Calculated properties

Crystal  Symmetry  Case  Method  Remark  Result
LiTaIrAl  F-43m  -  DFT (LDA)  -  hole mass (harmonic mean over directions) 0.260 m_e
tetragonal CaRuB  P4/nmm, tetragonal  -  PET-MAD-S 1.6 (machine-learned potential)  -  shear modulus (Hill average) 38.51 GPa; Young's modulus (Hill average) 91.00 GPa; elastic constant C11 136.1 GPa; elastic constant C12 24.22 GPa; elastic constant C13 17.86 GPa; elastic constant C33 64.52 GPa
trigonal In4NP3  P3m1, trigonal  (11-20) surface plane, film thickness 4.0 Å  HISS  -  theoretical smallest direct gap 3.011 eV
monoclinic NbMoW5  Cm, monoclinic  -  v2-sregTM  -  theoretical band gap 0.00 eV
Pd4Au5  -  (100)-oriented slab, thickness ≈ 8 Å, indexed as {110} in the underlying cubic cell, Ag substituted for the outermost Au  MGGAC  -  work function 4.60 eV
trigonal HfPdNiAl  P-3m1, trigonal  (10-10) surface plane, film thickness 10.8 Å  HISS  -  density of states within about 0.2 eV of the Fermi level 0.382 states/eV per atom
tetragonal MgCoNi2C  P4/mmm, tetragonal  neutral Vac_Ni, 30 atoms/cell  DFT (LDA)  -  density of states within about 0.4 eV of the Fermi level 0.611 states/eV per atom
Sr2HfPbO6  P21/c  -  DFT (r2SCAN)  doubtful  hole mass (harmonic mean over directions) 1.113 m_e
CsCu3S2  P-3m1  neutral S vacancy, 36-atom cell, from the pure elements  hybrid DFT (HSE06)  doubtful: it includes the strain energy of another functional's geometry  formation energy 3.19 eV
monoclinic Bi3AsS3  P2_1/m, monoclinic  (0 1 0) surface plane, film thickness 6.2 Å  HISS  doubtful: it includes the strain energy of another functional's geometry  surface energy 0.59 J/m2
Pt2NiCu3  C2/m  -  DFT-PBEsol  -  lowest optical phonon at the zone centre (negative if imaginary) 90.81 cm⁻¹
hexagonal Sr3NBi  P6_3/mmc, hexagonal  (11-20) surface plane, film thickness 10.9 Å  PBEsol+D3(BJ)  -  work function 1.41 eV